formula & symmetry & functional & remark & formation energy per atom [eV per atom] \\
\hline
orthorhombic Br₂CsF₂Rb & Cmcm, no. 63 & SevenNet-l3i5 (machine-learned potential) & - & -1.88 \\
AlC₃Cr₂Ti₂ MAX phase & - & HSE06 & doubtful & -0.52 \\
GdFe2B2 & I4/mmm & r2SCAN & - & -0.28 \\
orthorhombic indium gallium sulfide (InGaS₃) & Cmc2₁, no. 36 & r²SCAN+D3(BJ) & - & -0.86 \\
orthorhombic intermetallic Ru₅Pt₂ & Immm, no. 71 & HSE06 & doubtful: it includes the strain energy of another functional's geometry & 0.06 \\
Co4NiSi10 & I4/mmm & HSE06 & - & -0.36 \\
orthorhombic cesium gold phosphide (CsAu₂P) & Cmcm, no. 63 & BLYP & doubtful: it includes the strain energy of another functional's geometry & -0.57 \\
tetragonal As₃Ba₄PRu₄ & I4mm, no. 107 & r²SCAN+SOC & - & -0.83 \\
triclinic B₄BiK₂O₁₂P & P-1, no. 2 & HSE06 & - & -2.05 \\
orthorhombic Mg₄SeTe₇Zn₄ & Pmm2, no. 25 & HSE06 & - & -0.85 \\
hexagonal intermetallic RhCo₄ & P-6m2, no. 187 & r2SCAN & - & 0.03 \\
cubic intermetallic Pd₄Mg₃Al & Im-3m, no. 229 & PET-OMAD-S (machine-learned potential) & - & -0.76 \\